DFT results

CoPdPt [I4mm, no. 107] by MACE-MPA-0 (machine-learned potential) -> volume 14.2 Å³ per atom